First-principles data

Task: estimate the r2SCAN on PBEsol geometries result for randomly placed Ru atoms on Al sites in RuAl (Pm-3m) (2.8 per 100 lattice sites, or 6% of the Al sites) (remark: run without spin, though such a defect may be magnetic).
Answer: density of states at the Fermi level 0.86 states/(eV atom)

Task: estimate the transition-state theory on optB88-vdW//r2SCAN+rVV10 result for the reaction [C4H9O3P]H* + HfI4 → [C4H9O3P]HfI3* + HI at a full inhibitor layer of butylphosphonic acid (bound by BuPO3H2 + OH* → PC4H10O3* + H2O; 3.4 per nm²) on amorphous SiO2 with 4.1 OH per nm² (1.45 nm² cell, gas at 10 Pa) (remark: not checked against measurements; a chelated product may be lower; one patch of a glass that a learned potential made; the slab has a lower form; with estimated vibrations).
Answer: log10 of the rate constant of the reverse reaction in s⁻¹ at 250 °C 10.4, Arrhenius desorption energy E_des of the gaseous product, T = 250 °C 0.68 eV and base-10 logarithm of the product desorption rate constant in s⁻¹ at 250 °C 9.6